Ba2Au4InGa3 in #115 by r²SCAN → bandwidth of hyperbolic dispersion 0.00 eV, mean imaginary part of the interband dielectric function from 800 to 2500 nm 33
Ca2BiMnO6 in #36 by r2SCAN+U → mean atoms-in-molecules (AIM) basin volume for Ca 12.0 Å³, mean atoms-in-molecules (AIM) basin volume for Bi 20.1 Å³, mean atoms-in-molecules (AIM) basin volume for Mn 8.0 Å³, mean atoms-in-molecules (AIM) basin volume for O 15.5 Å³
Ba4PtCu3 in #25 by r²SCAN → Ba 5p electron count per atom (filled states) 6.0, barium 5p band centre (filled states only, Fermi level at zero) -14.23 eV, Pt 5d electron count per atom (filled states) 9.5, platinum 5d band centre (filled states only, Fermi level at zero) -2.84 eV, Cu 3d electron count per atom (filled states) 9.9, copper 3d band centre (filled states only, Fermi level at zero) -2.84 eV
Cs3YSc2Se6 in C2/m by r2SCAN+rVV10 → distance between the nearest scandium and selenium atoms 2.75 Å, distance between the nearest yttrium and selenium atoms 2.86 Å, distance between the nearest cesium and selenium atoms 3.49 Å
Sr2Pt4Bi3Sb in P-4m2 by r2SCAN+rVV10 → Pt 5d electron count per atom (filled states) 9.2, platinum 5d band centre (filled states only, Fermi level at zero) -3.29 eV, Bi 6s electron count per atom (filled states) 1.8, bismuth 6s band centre (filled states only, Fermi level at zero) -11.48 eV, Bi 6p electron count per atom (filled states) 3.5, bismuth 6p band centre (filled states only, Fermi level at zero) -3.70 eV
SrAl12O19 in #186 by r2SCAN+SOC → r2SCAN-calculated gap including spin-orbit effects 5.55 eV [experiment: SrAl12O19 (magnetoplumbite, P63/mmc): band gap 7.6 eV (approximate)]
Ba2IrPdAl4 in #38 by r²SCAN → interband imaginary permittivity ε″ at 0.5 eV 57, interband imaginary permittivity ε″ at 0.75 eV 47, interband imaginary permittivity ε″ at 1 eV 32, interband imaginary permittivity ε″ at 1.25 eV 20, interband imaginary permittivity ε″ at 1.5 eV 13, interband imaginary permittivity ε″ at 2 eV 8.7
La2MnPt4Sb3 in P-4m2 by r²SCAN → distance between the nearest platinum and antimony atoms 2.60 Å, distance between the nearest manganese and platinum atoms 2.63 Å, distance between the nearest lanthanum and platinum atoms 3.42 Å